crystal	space group	case	functional	work function [eV]	experimental value
orthorhombic NiGe	Pnma	(010) surface, 3.5 Å film	DFT (PBEsol)	4.92	-
intermetallic CaAg	Cmcm	(100)-oriented surface, slab thickness = 8.2 Å	DFT (r2SCAN)	2.85	-
WP (tungsten phosphide)	-	(100) surface slab, roughly 9 Å in thickness, outermost P sites occupied by Sb	PW91	4.78	-
LaRu2P2	I4/mmm	(101) surface, 11.3 Å film	DFT (PBEsol)	4.69	-
intermetallic InAuNiSn	P3m1	(11-20)-oriented surface, slab thickness = 4.1 Å	DFT (r2SCAN)	4.42	-
B20 NiSi	-	(110)-oriented surface, slab thickness = 9.5 Å	DFT (PBEsol)	4.78	NiSi (Pnma): work function = 4.82 eV
ordered Hf0.5Zr0.5Se2	-	neutral vacancy on the Zr sublattice in a sheet, simulation box of 24 atoms	DFT (PBEsol)	5.97	-
ordered Hf0.25Ti0.75	P4/mmm	(110)-oriented surface, slab thickness = 6.4 Å	DFT (PBE)	3.96	-